DFT results

crystal	case	functional	remark	imaginary frequency (rest of the glass fixed) [1/cm]	internuclear distance r(Si–Si), attacked atom to leaving atom [Å]	Si(attacked)–Cl(molecule) distance [Å]	internuclear distance r from the transferred H to the Cl of the attacking molecule [Å]	distance between the leaving-group silicon and the transferring hydrogen [Å]
a-Si:H (10% H, H$_{12}$Si$_{108}$ cell)	reaction Si-Si + HCl → Si-Cl + H-Si of one molecule with one Si-Si bond, at one 2.33 Å bond picked for a low transition state, with the attacked Si bonded to 4 Si, and the leaving Si to 4 Si at angles of 89°, 111° and 134° to the bond, at the transition state	r2SCAN+rVV10	a learned potential made the glass; other bonds change too	367	2.53	2.99	1.94	1.73